Computed values

GeRuSe4 (space group Cmmm) by DFT-PBE -> density 6.002 g/cm³, mean distance to the nearest neighbour 2.504 Å, lattice constant a 8.279 Å, lattice constant b 8.287 Å, lattice constant c 3.949 Å, mean distance from the Ge site to its 6 nearest neighbours 2.587 Å
BiAl₃O₆ (space group No. 146) by hybrid DFT (HSE06) -> calculated band gap 3.9 eV
CaZnCl₄ (space group No. 10) by SevenNet-0+D3(BJ) (machine-learned potential) -> formation energy -1.9 eV/atom
ordered Zn₀.₂₅Cd₀.₇₅O (space group No. 215), -1% (111) biaxial strain by DFT-PBE -> volume 16 Å³/atom